Simulation summary

α-cristobalite SiO₂(101) surface with 4.9 single silanol groups/nm², reaction O-SiCl3* + N2H4 → O-SiCl2(NHNH2)* + HCl (co-reactant's ligand exchange; following O-H* + SiCl4 → O-SiCl3* + HCl; the grafted Si is bonded to one O of the surface), 1.63 nm² surface cell / transition-state theory on HSE06-D3(BJ)//r2SCAN+rVV10 with a CCSD(T) cluster correction (remark: r2SCAN+rVV10 missed its lab check on barriers; a lower path may exist; the products lie above the transition state) / log10 k for the surface reaction of the adsorbed reactant (k in s⁻¹, 400 °C): 6.5